Task: estimate the transition-state theory on optB88-vdW//r²SCAN+rVV10 result for the reaction MoO2(acac)2 → C10H13MoO6* + H* (by C-H scission; MoO2(acac)2 = bis(acetylacetonato)dioxomolybdenum) at a full inhibitor layer of aniline (bound by aniline → C6H6N* + ½ H2; 2.7 per nm²), less one molecule per cell, on bare W(110) (1.48 nm² cell, gas at 10 Pa) (remark: not checked against measurements; with estimated vibrations).
Answer: Arrhenius activation energy of the reaction from the adsorbed state (250 °C) 1.03 eV, log10 of the rate constant of the reaction from the adsorbed state in s⁻¹ (250 °C) 3.2, log10 of the reverse rate constant in s⁻¹ (250 °C) 6.1 and log10 of the reaction probability per collision (250 °C) 0.0

Task: estimate the transition-state theory on rev-vdW-DF2//r²SCAN+rVV10 result for the reaction O-H* + RuCpEt(CO)2 → O-RuEt(CO)2* + CpH (RuCpEt(CO)2 = dicarbonyl(cyclopentadienyl)(ethyl)ruthenium) at a full inhibitor layer of acetic acid (bound by AcOH + OH* → C2H3O2* + H2O; 3.4 per nm²), less one molecule per cell, on amorphous SiO2 with 4.1×10¹⁴ OH/cm² (surface cell area 1.45 nm², p = 10 Pa) (remark: not checked against measurements; one patch of a glass that a learned potential made; the slab has a lower form; with estimated vibrations).
Answer: Arrhenius activation energy of the reaction from the adsorbed state (250 °C) 1.35 eV, log10 of the rate constant of the reaction from the adsorbed state in s⁻¹ (250 °C) -0.8, log10 of the reverse rate constant in s⁻¹ (250 °C) 7.5, Arrhenius activation energy of desorption of the gaseous product (250 °C) 0.81 eV, log10 of the rate constant of desorption of the gaseous product in s⁻¹ (250 °C) 8.7 and log10 of the reaction probability per collision (250 °C) -13.9

Q: What does transition-state theory on r²SCAN+rVV10 give for the reaction O-H* + Hf(NO3)4 → O-Hf(NO3)3* + HNO3 at a full inhibitor layer of acetic acid (bound by AcOH + OH* → C2H3O2* + H2O; 6.7 per nm²), less one molecule per cell, on amorphous HfO2 with 6.7×10¹⁴ OH/cm² (surface cell area 1.19 nm², p = 10 Pa) (remark: not checked against measurements; a surface atom is drawn up, over an unknown barrier; from a constrained structure, not a true saddle; one patch of a glass that a learned potential made; with estimated vibrations)?
A: The Arrhenius activation energy of the reaction from the adsorbed state (250 °C) is 1.25 eV, the log10 of the prefactor of the reaction from the adsorbed state in s⁻¹ (250 °C) is 13.1, the log10 of the rate constant of the reaction from the adsorbed state in s⁻¹ (250 °C) is 1.0, the log10 of the reverse rate constant in s⁻¹ (250 °C) is 9.0 and the log10 of the reaction probability per collision (250 °C) is -4.6.

Q: What does transition-state theory on HSE06-D3(BJ)//r²SCAN+rVV10 give for the reaction Mo(cht)(CO)2* + H2 → MoH(CO)2(cht·H)* (and then MoC9H10O2 leaves to the gas) on Si(100)-(2×1), with one H on each dimer atom, carrying the product of Mo(cht)(CO)3 → Mo(cht)(CO)2* + CO (surface cell area 1.18 nm², p = 10 Pa) (remark: not checked against measurements; with estimated vibrations)?
A: The Arrhenius activation energy of the reaction from the adsorbed state (250 °C) is 1.26 eV, the log10 of the rate constant of the reaction from the adsorbed state in s⁻¹ (250 °C) is -1.1, the log10 of the reverse rate constant in s⁻¹ (250 °C) is 8.3 and the log10 of the reaction probability per collision (250 °C) is -13.5.

Task: estimate the transition-state theory on rev-vdW-DF2//r²SCAN+rVV10 result for the reaction HfCl4 → HfCl3* + Cl* at a full inhibitor layer of aniline (bound by aniline → C6H6N* + ½ H2; 3.7 per nm²) on Cu (110), bare (surface cell area 1.08 nm², p = 10 Pa) (remark: not checked against measurements; from a constrained structure, not a true saddle; the inhibitors move aside, over an unknown barrier; with estimated vibrations).
Answer: Arrhenius activation energy of the reaction from the adsorbed state (250 °C) 0.94 eV, log10 of the rate constant of the reaction from the adsorbed state in s⁻¹ (250 °C) 4.0, log10 of the reverse rate constant in s⁻¹ (250 °C) 4.6 and log10 of the forward rate per site in s⁻¹, ignoring the reverse reaction (250 °C) -5.2

Task: estimate the transition-state theory on optB88-vdW//r²SCAN+rVV10 result for the reaction Ru(EtCp)2 → C14H17Ru* + H* (by C-H scission; Ru(EtCp)2 = bis(ethylcyclopentadienyl)ruthenium) at a full inhibitor layer of benzoic acid (bound by PhCOOH → C7H5O2* + ½ H2; 1.9 per nm²), less one molecule per cell, on Ru (0001), bare (surface cell area 1.57 nm², p = 10 Pa) (remark: not checked against measurements; an unconfirmed saddle; the inhibitors move aside, over an unknown barrier; with estimated vibrations).
Answer: Arrhenius activation energy of the reaction from the adsorbed state (250 °C) 1.09 eV, log10 of the rate constant of the reaction from the adsorbed state in s⁻¹ (250 °C) 2.5 and log10 of the reaction probability per collision (250 °C) 0.0

Task: estimate the transition-state theory on HSE06-D3(BJ)//r²SCAN+rVV10 result for the reaction Ru(EtCp)* + H2 → RuH* + EtCpH on amorphous WO3 with 4.1 OH per nm² (a model of tungsten's native oxide), carrying the product of O-H* + Ru(EtCp)(NC4H4) → O-Ru(EtCp)* + pyrrole (surface cell area 1.46 nm², p = 10 Pa) (remark: not checked against measurements; a lower path may exist; includes a rearrangement of the surface; one patch of a glass that a learned potential made; the reference surface relaxed to a lower form; with estimated vibrations).
Answer: Arrhenius activation energy of the reaction from the adsorbed state (250 °C) 1.51 eV, log10 of the rate constant of the reaction from the adsorbed state in s⁻¹ (250 °C) -1.5 and log10 of the forward rate per site in s⁻¹, ignoring the reverse reaction (250 °C) -6.6

Q: What does transition-state theory on rev-vdW-DF2//r²SCAN+rVV10 give for the reaction [C4H10O3P]* + Ru(tmm)(CO)3 → [C4H10O3P]Ru(tmm)(CO)2* + CO (Ru(tmm)(CO)3 = tricarbonyl(trimethylenemethane)ruthenium) at a full inhibitor layer of butylphosphonic acid (bound by BuPO3H2 → PC4H10O3* + H*; 2.8 per nm²) on wurtzite CoO(0001) with 5.7 bridging OH per nm² (a model of cobalt's native oxide) (1.40 nm² cell, gas at 10 Pa) (remark: not checked against measurements; an unconfirmed saddle; this method nearly closes the oxide's gap; with estimated vibrations)?
A: The Arrhenius activation energy of the reaction from the adsorbed state (250 °C) is 1.82 eV, the log10 of the rate constant of the reaction from the adsorbed state in s⁻¹ (250 °C) is -4.5, the log10 of the reverse rate constant in s⁻¹ (250 °C) is 9.4 and the log10 of the reaction probability per collision (250 °C) is -18.1.

Task: estimate the transition-state theory on rev-vdW-DF2//r²SCAN+rVV10 result for the reaction Ru(acac)2(CO)2 → C12H13O6Ru* + H* (by C-H scission, with the H going to the surface's N; Ru(acac)2(CO)2 = bis(acetylacetonato)dicarbonylruthenium) at a full inhibitor layer of butanethiol (bound by BuSH → C4H9S* + ½ H2; 5.6 per nm²) on bare TiN(100) (1.78 nm² cell, gas at 10 Pa) (remark: not checked against measurements; from a constrained structure, not a true saddle; the inhibitors move aside, over an unknown barrier; the reference layer relaxed to a lower form; with estimated vibrations).
Answer: Arrhenius activation energy of the reaction from the adsorbed state (250 °C) 5.36 eV, log10 of the rate constant of the reaction from the adsorbed state in s⁻¹ (250 °C) -42.0 and log10 of the reaction probability per collision (250 °C) -57.9

Task: estimate the transition-state theory on ωB97M-V//r²SCAN+rVV10 result for the reaction Ru(chd)(CO)2* + H2 → Ru(chd)(CO)2(H2) (which leaves the surface) on hydroxylated monoclinic ZrO2(-111), with 4.5 bridging OH per nm², carrying the product of Ru(chd)(CO)3 → Ru(chd)(CO)2* + CO (surface cell area 1.33 nm², p = 10 Pa) (remark: not checked against measurements).
Answer: Arrhenius activation energy of the reaction from the adsorbed state (250 °C) 0.81 eV, log10 of the rate constant of the reaction from the adsorbed state in s⁻¹ (250 °C) 4.6, log10 of the reverse rate constant in s⁻¹ (250 °C) 8.7, Arrhenius activation energy of desorption of the gaseous product (250 °C) 0.61 eV, log10 of the rate constant of desorption of the gaseous product in s⁻¹ (250 °C) 11.8 and log10 of the reaction probability per collision (250 °C) -8.1

Task: estimate the transition-state theory on rev-vdW-DF2//r²SCAN+rVV10 result for the reaction C5H7O2* + H2 → Hacac + H* at a full inhibitor layer of acetylacetone (enol) (bound by Hacac + OH* → C5H7O2* + H2O; 2.5 per nm²) on amorphous-like RuO2 layer on Ru(0001) with 3.8 surface OH per nm² (modelling Ru's native oxide) (surface cell area 1.57 nm², p = 10 Pa) (remark: r2SCAN+rVV10 missed its lab check on layers' densities and losses; its electronic state is in doubt; may be too slow, as its settled product isn't used; one patch of a glass that a learned potential made).
Answer: Arrhenius activation energy of the reaction from the adsorbed state (250 °C) 1.31 eV, log10 of the rate constant of the reaction from the adsorbed state in s⁻¹ (250 °C) -0.1, log10 of the reverse rate constant in s⁻¹ (250 °C) 6.0, Arrhenius activation energy of desorption of the gaseous product (250 °C) 1.18 eV, log10 of the rate constant of desorption of the gaseous product in s⁻¹ (250 °C) 6.6 and log10 of the reaction probability per collision (250 °C) -13.0

Q: What does transition-state theory on ωB97M-V//r²SCAN+rVV10 give for the reaction O-H* + RuCp2 → O-Ru(C5H5)* + CpH (RuCp2 = bis(cyclopentadienyl)ruthenium) on amorphous Si2N2O slab bearing NH2 (1.7 nm⁻²), OH (3.4 nm⁻²) and NH (3.4 nm⁻²) (surface cell area 1.18 nm², p = 10 Pa) (remark: r2SCAN+rVV10 missed its lab check on sticking probabilities; its edge-sharing tetrahedra may be unusually reactive; one patch of a glass that a learned potential made; the slab has a lower form)?
A: The Arrhenius activation energy of the reaction from the adsorbed state (250 °C) is 2.57 eV, the log10 of the rate constant of the reaction from the adsorbed state in s⁻¹ (250 °C) is -12.3, the log10 of the reverse rate constant in s⁻¹ (250 °C) is 5.3 and the log10 of the forward rate per site in s⁻¹, ignoring the reverse reaction (250 °C) is -17.5.

Q: What does transition-state theory on optB88-vdW//r²SCAN+rVV10 give for the reaction Mo(NtBu)2(NMe2)2 → Mo(NtBu)(NMe2)2* + NtBu* (Mo(NtBu)2(NMe2)2 = bis(tert-butylimido)bis(dimethylamido)molybdenum) on Co (0001), bare (surface cell area 1.47 nm², p = 10 Pa) (remark: r2SCAN+rVV10 missed its lab check on sticking probabilities; a higher saddle may lie on the way)?
A: The Arrhenius activation energy of the reaction from the adsorbed state (250 °C) is 0.09 eV, the log10 of the rate constant of the reaction from the adsorbed state in s⁻¹ (250 °C) is 11.2, the log10 of the reverse rate constant in s⁻¹ (250 °C) is -0.7 and the log10 of the reaction probability per collision (250 °C) is 0.0.

Q: What does transition-state theory on HSE06-D3(BJ)//r²SCAN+rVV10 give for the reaction [C6H5N]H* + InMe3 → [C6H5N]InMe2* + CH4 (InMe3 = trimethylindium) at a full inhibitor layer of aniline (bound by aniline + OH* → C6H6N* + H2O; 4.5 per nm²), less one molecule per cell, on amorphous Al2O3 with 7.2×10¹⁴ OH/cm² (surface cell area 1.11 nm², p = 10 Pa) (remark: not checked against measurements; one patch of a glass that a learned potential made; the slab has a lower form; with estimated vibrations)?
A: The Arrhenius activation energy of the reaction from the adsorbed state (250 °C) is 1.53 eV, the log10 of the rate constant of the reaction from the adsorbed state in s⁻¹ (250 °C) is -0.1, the log10 of the reverse rate constant in s⁻¹ (250 °C) is 0.2 and the log10 of the reaction probability per collision (250 °C) is -10.0.

Q: What does transition-state theory on HSE06-D3(BJ)//r²SCAN+rVV10 give for the reaction Ru(PhEt)(Et-chd) → Ru(PhEt)* + Et-chd (Ru(PhEt)(Et-chd) = (1-ethyl-1,4-cyclohexadiene)(ethylbenzene)ruthenium) on 4H-SiC(0001) surface with each outermost Si atom capped by a single H (surface cell area 0.98 nm², p = 10 Pa) (remark: r2SCAN+rVV10 missed its lab check on sticking probabilities; a lower path may exist; a structure isn't fully relaxed; crowded by its periodic images; on the hexagonally stacked one of this polytype's two terraces; the saddle may be that of another motion)?
A: The Arrhenius activation energy of the reaction from the adsorbed state (250 °C) is 1.72 eV, the log10 of the rate constant of the reaction from the adsorbed state in s⁻¹ (250 °C) is -2.7, the log10 of the reverse rate constant in s⁻¹ (250 °C) is 2.3 and the log10 of the reaction probability per collision (250 °C) is -12.5.

Task: estimate the transition-state theory on r²SCAN+rVV10 result for the reaction O-H* + HfCp(NMe2)3 → O-Hf(NMe2)3* + CpH (HfCp(NMe2)3 = (cyclopentadienyl)tris(dimethylamido)hafnium) on amorphous InGaZnO4 with 6.9×10¹⁴ OH/cm² (surface cell area 1.16 nm², p = 10 Pa) (remark: this method missed its lab check on sticking probabilities; a higher saddle may lie on the way; crowded by its periodic images; one patch of a glass that a learned potential made; the slab has a lower form).
Answer: Arrhenius activation energy of the reaction from the adsorbed state (250 °C) 0.88 eV, log10 of the prefactor of the reaction from the adsorbed state in s⁻¹ (250 °C) 14.8, log10 of the rate constant of the reaction from the adsorbed state in s⁻¹ (250 °C) 6.3, log10 of the reverse rate constant in s⁻¹ (250 °C) 7.3 and log10 of the reaction probability per collision (250 °C) 0.0

Q: What does transition-state theory on HSE06-D3(BJ)//r²SCAN+rVV10 give for the reaction Ru(tmm)(CO)3 → RuC7H6O3* (in which the surface's O-H bond parts; Ru(tmm)(CO)3 = tricarbonyl(trimethylenemethane)ruthenium) at a full inhibitor layer of butanethiol (bound by BuSH + OH* → C4H9S* + H2O; 5.8 per nm²), less one molecule per cell, on hydroxylated (0001) surface of hexagonal La2O3 with 10.0 OH groups per nm² (surface cell area 1.20 nm², p = 10 Pa) (remark: not checked against measurements; a higher saddle may lie on the way; an unconfirmed saddle; the slab has a lower form; the surface has many forms, and lower ones may exist; with estimated vibrations)?
A: The Arrhenius activation energy of the reaction from the adsorbed state (250 °C) is 2.41 eV, the log10 of the rate constant of the reaction from the adsorbed state in s⁻¹ (250 °C) is -10.9 and the log10 of the forward rate per site in s⁻¹, ignoring the reverse reaction (250 °C) is -19.3.